At the r2SCAN on r2SCAN+rVV10 geometries level, an O atom (bonded to 2 H, and to Ga of the surface; donating an H bond to O) of intact adsorbed H2O on OH-terminated amorphous InGaZnO4 (6.9 OH nm⁻²) (adsorbed at an areal density of 0.86/nm²) (remark: one small patch, and a learned potential made the glass; the surface is metastable, as it has a lower form) shows a Bader charge of O (ground state) of -1.33 e, a Bader charge of O (with the core hole, counting its charge) of -0.85 e and an adsorbate's gain of Bader electrons with the core hole (which overstates the charge transfer) of 0.24.

According to r2SCAN on r2SCAN+rVV10 geometries, a surface O atom (bonded to 3 Hf, and to Hf of the adsorbate; 0.5 Å below the adsorbate-free surface's top heavy atom; one of 2 alike) beside the adsorbed product of the step Hf(NMe2)4 → Hf(NMe2)3* + NMe2* on HfO2(-111) (monoclinic, clean surface) (adsorbed at an areal density of 0.76/nm²) (remark: the product may have lower forms) has a Bader charge of O (ground state) of -1.37 e, a Bader charge of O (with the core hole, counting its charge) of -0.83 e and a range of the initial-state O 1s shifts over the like atoms (highest less lowest) of 0.12 eV.

According to r2SCAN, an arsenic dopant on an oxygen site (AsO) in m-ZrO2 (charge -1, on the O site with 3 Zr at 2.05 to 2.16 Å, atom: O with 3 Zr at 2.09 to 2.20 Å and 1 O at 2.67 Å, 2.7 Å from the defect) has a Bader charge of O (ground state) of -1.30 e and a change in the Bader charge of O (from the perfect crystal) of 0.00 e.

At the r2SCAN on r2SCAN+rVV10 geometries level, an O atom (bonded to H and C, and to Ir of the surface) of intact adsorbed iPrOH on adsorbate-free Ir(111) (adsorbed at an areal density of 0.98/nm²) shows a Bader charge of O (ground state) of -1.15 e, a Bader charge of O (with the core hole, counting its charge) of -0.82 e and an adsorbate's gain of Bader electrons with the core hole (which overstates the charge transfer) of 0.40.

According to r2SCAN on r2SCAN+rVV10 geometries, an O atom (in O3; bonded to O, and to Si of the surface) of reacted O3 (turned into CH3O3 (with CH3 from the slab, on Si)) on α-cristobalite SiO2 (101) with a trimethylsiloxy grafting density of 2.4 nm⁻² and a surface OH density of 2.4 nm⁻² (adsorbed at an areal density of 0.61/nm²) (remark: one of several forms of this termination; other products may be lower) has a Bader charge of O (ground state) of -0.82 e.

At the r2SCAN on r2SCAN+rVV10 geometries level, a surface O atom (bonded to H and Al, and to Mg of the adsorbate; 0.2 Å below the adsorbate-free surface's top heavy atom) beside intact adsorbed MgCp2 on amorphous Al2O3 with 7.2 OH per nm² (coverage 0.90 per nm²) (remark: one small patch, and a learned potential made the glass; the surface is metastable, as it has a lower form; partly dissociated, with a bond stretched by over 18%; a bond of the surface opens) shows a Bader charge of O (ground state) of -1.49 e and a Bader charge of O (with the core hole, counting its charge) of -0.90 e.

According to r2SCAN, a missing gallium atom paired with hydrogen in an interstitial position (v_Ga–H_i) in monoclinic Ga2O3 (charge -2, on the Ga site with 4 O at 1.84 to 1.87 Å, the Ga site with 4 O at 1.84 to 1.87 Å and the Ga site with 4 O at 1.84 to 1.87 Å, atom: O with 1 H at 0.97 Å and 2 Ga at 1.94 Å, 1.0 Å from the defect) has a Bader charge of O (ground state) of -1.31 e and a change in the Bader charge of O (from the perfect crystal) of -0.01 e.

According to r2SCAN on r2SCAN+rVV10 geometries, an O atom (in Cl2OW; bonded to W, and to Si of the surface) of reacted WOCl4 (split into Cl2OW (on Si) and 2 × Cl (on Si)) on bare (100)-oriented silicon surface with asymmetric dimers in a primitive (2×2) pattern (adsorbed at an areal density of 0.85/nm²) (remark: other products may be lower) has a Bader charge of O (ground state) of -1.28 e.

According to r2SCAN on r2SCAN+rVV10 geometries, a surface O atom (bonded to 3 Ru, and to Zr of the adsorbate; 0.1 Å above the adsorbate-free surface's top heavy atom) beside intact adsorbed Zr(NMe2)4 on Ru(0001) surface with a 1/4 ML p(2×2) oxygen adlayer in hcp hollow sites (adsorbed at an areal density of 0.99/nm²) has a Bader charge of O (ground state) of -1.03 e and a Bader charge of O (with the core hole, counting its charge) of -0.73 e.

According to r2SCAN, a nickel dopant on a tin site (NiSn) in rutile SnO2 (charge 0, atom: O with 1 Ni at 1.93 Å and 2 Sn at 2.08 to 2.09 Å, 1.9 Å from the defect) has a Bader charge of O (ground state) of -1.12 e and a change in the Bader charge of O (from the perfect crystal) of 0.17 e.

At the r2SCAN on r2SCAN+rVV10 geometries level, a surface O atom (bonded to In, and to Mo of the adsorbate; 1.1 Å above the adsorbate-free surface's top heavy atom) beside the adsorbed product of the step MoO2Cl2 → MoO2Cl* + Cl* on bare bixbyite In2O3(111) (coverage 0.56 per nm²) (remark: the product may have lower forms) shows a Bader charge of O (ground state) of -0.96 e and a Bader charge of O (with the core hole, counting its charge) of -0.63 e.

At the r2SCAN level, a K atom occupying a Zn lattice site in O1 Zn1 (in the q = -1 charge state) shows a Bader charge of O (mean over 3 atoms 2.4 Å from the defect's centre) of -1.28 e, a Bader charge of O (one atom 2.5 Å from the defect's centre) of -1.29 e, a Bader charge of Zn (one atom 3.2 Å from the defect's centre) of 1.26 e, a Bader charge of Zn (mean over 9 atoms 3.3 Å from the defect's centre) of 1.26 e, a Bader charge of O (one atom 3.3 Å from the defect's centre) of -1.28 e and a Bader charge of O (mean over 3 atoms 5.0 Å from the defect's centre) of -1.28 e.